Calculations on FrAuUTe3 in Cmcm with r2SCAN+rVV10 yield a c-axis electron effective mass of 1.4 m_0 and a conduction-band effective mass along a of 1.9 m_0.
With r2SCAN+rVV10, we obtain for CsTlI4 in P21/c a conduction-band effective mass at 5° from the normal to the (001) plane of 0.41 m_0, a m_e* (5° from [100]) of 0.97 m_0 and a conduction-band effective mass along b of 1.9 m_0.
Calculations on PbCd₂HfO₆ in #146 with DFT-r2SCAN yield an effective mass of electrons in the (001) plane of 0.26 m_0 and a c-axis electron effective mass of 0.29 m_0.
Calculations on apatite-type Sr₅(AsO₄)₃F with DFT-r2SCAN yield an effective mass of electrons in the (001) plane of 0.46 m_0 and a c-axis electron effective mass of 0.50 m_0.
Calculations on Ba₂CaB₆O₁₂ in #167 with DFT-r2SCAN yield an effective mass of electrons in the (001) plane of 0.70 m_0 and a c-axis electron effective mass of 0.41 m_0.
Calculations on V₂OF₅ in #1 with r2SCAN+U yield a m_e* along [11̄0] of 18 m_0.
Calculations on Ba₂YF₇ in #62 with DFT-r2SCAN yield a conduction-band effective mass along a of 0.55 m_0, a c-axis electron effective mass of 0.61 m_0 and a conduction-band effective mass along b of 0.61 m_0.
Calculations on C₁₆H₁₂Br₂CuN₈ in #2 with r2SCAN+rVV10 yield an electron effective mass at 11° from the b axis of 4.1 m_0 and an electron effective mass at 15° from the c axis of 7.8 m_0.
With r2SCAN+rVV10, we obtain for RbYScBr₆ in #163 an effective mass of electrons in the (001) plane of 3.4 m_0.
Calculations on Na₂Mg₂AsP in #99 with DFT-r2SCAN yield an effective mass of electrons in the (001) plane of 0.18 m_0 and a c-axis electron effective mass of 0.48 m_0.
Calculations on RbCrH₂F₆ in #15 with r2SCAN+U+rVV10 yield an effective mass of electrons along the ab-plane normal of 12 m_0.
Calculations on BaCa(SeO₄)₂ in #148 with DFT-r2SCAN yield an effective mass of electrons in the (001) plane of 0.57 m_0 and a c-axis electron effective mass of 0.64 m_0.
Calculations on Ba5Si2N6 in P212121 with DFT-r2SCAN yield a conduction-band effective mass along a of 0.95 m_0, a c-axis electron effective mass of 0.98 m_0 and a conduction-band effective mass along b of 1.1 m_0.
With r2SCAN+rVV10, we obtain for FrMg₄Bi₂Sb in #123 an effective mass of electrons in the (001) plane of 0.28 m_0 and a c-axis electron effective mass of 0.58 m_0.
Calculations on Cu₂GaBSe₄ in #82 with DFT-r2SCAN yield an effective mass of electrons in the (001) plane of 0.15 m_0 and a c-axis electron effective mass of 0.15 m_0.
With r2SCAN+U, we obtain for Fe₅Ti₃O₁₂ in #1 an electron effective mass at 19° from [111̄] of 12 m_0, an electron effective mass at 20° from [11̄0] of 15 m_0 and an electron effective mass at 12° from [101] of 23 m_0.
Calculations on RbBiSeS in #160 with r2SCAN+rVV10 yield an effective mass of electrons in the (001) plane of 0.17 m_0 and a c-axis electron effective mass of 1.7 m_0.
Calculations on KCuSe in #194 with DFT-r2SCAN yield an effective mass of electrons in the (001) plane of 0.10 m_0 and a c-axis electron effective mass of 0.46 m_0.
With r2SCAN+rVV10, we obtain for NiC₈H₁₂S₄ in #2 an electron effective mass at 7° from [011̄] of 1.1 m_0, an electron eff. mass (17° off the (100) normal) of 5.2 m_0 and an electron effective mass at 19° from [011] of 7.0 m_0.
With r2SCAN+rVV10, we obtain for KNa₂IrBr₆ in #146 an effective mass of electrons in the (001) plane of 5.7 m_0 and a c-axis electron effective mass of 4.9 m_0.
Calculations on Zn₃Sn₂O₇ in #36 with DFT-r2SCAN yield a conduction-band effective mass along a of 0.21 m_0, a c-axis electron effective mass of 0.22 m_0 and a conduction-band effective mass along b of 0.23 m_0.
Calculations on KLiS₂O₇ in #2 with DFT-r2SCAN yield a conduction-band effective mass at 4° from the normal to the (001) plane of 0.51 m_0, an electron effective mass at 3° from the b axis of 0.71 m_0 and an electron eff. mass (2° off the (100) normal) of 0.73 m_0.
Calculations on CsCd₂Zn₂As₃ in #99 with r2SCAN+rVV10 yield an effective mass of electrons in the (001) plane of 0.15 m_0.
Calculations on SrBiCuS3 in Pnma with DFT-r2SCAN yield a conduction-band effective mass along b of 0.50 m_0, a conduction-band effective mass along a of 0.90 m_0 and a c-axis electron effective mass of 3.3 m_0.
With DFT-r2SCAN, we obtain for SrNb₂V₂O₁₁ in #166 an effective mass of electrons in the (001) plane of 0.90 m_0 and a c-axis electron effective mass of 2.7 m_0.
Calculations on CuScSnSe₃ in #63 with DFT-r2SCAN yield a conduction-band effective mass along a of 0.47 m_0, a conduction-band effective mass along b of 0.55 m_0 and a c-axis electron effective mass of 0.81 m_0.
With DFT-r2SCAN, we obtain for CaHf₁₅O₃₁ in #1 an electron effective mass perpendicular to the ac plane of 2.1 m_0, a m_e* (4° from [100]) of 4.6 m_0 and a conduction-band effective mass at 4° from the normal to the (001) plane of 20 m_0.
With DFT-r2SCAN, we obtain for Ba4TiIrO8 in Cmmm a conduction-band effective mass along b of 7.3 m_0 and a conduction-band effective mass along a of 26 m_0.
With DFT-r2SCAN, we obtain for HoMoO₄Cl in #12 a m_e* (25° from [100]) of 1.2 m_0, a conduction-band effective mass along b of 1.5 m_0 and a conduction-band effective mass at 25° from the normal to the (001) plane of 2.1 m_0.
Calculations on KCdGeP₂ in #2 with r2SCAN+rVV10 yield an electron effective mass at 3° from [011̄] of 0.35 m_0, an electron effective mass at 8° from [11̄1̄] of 1.1 m_0 and a m_e* (7° from [100]) of 1.4 m_0.
With DFT-r2SCAN, we obtain for LaNd₃O₆ in #148 an effective mass of electrons in the (001) plane of 0.53 m_0 and a c-axis electron effective mass of 0.45 m_0.
Calculations on CaMnTi8(PO4)12 in R-3 with r2SCAN+U yield a c-axis electron effective mass of 39 m_0.